Computed values

Q: What does WC give for SrInSn [P63/mmc] (remark: doubtful: it includes the strain energy of another functional's geometry)?
A: The formation energy per atom is -0.56 eV/atom.

Q: What does DFT (LDA) give for LaSbTe [P4/nmm] (remark: doubtful: it includes the strain energy of another functional's geometry)?
A: The formation energy per atom is -1.31 eV/atom.

Q: What does PET-OMat-S+D3(BJ) (machine-learned potential) give for Cs₂Y₂Cd₂Te₅Se [Amm2]?
A: The formation energy per atom is -1.13 eV/atom.

Task: estimate the MACE-MPA-0 (machine-learned potential) result for MgBe3O4 [Cm].
Answer: formation energy per atom -2.72 eV/atom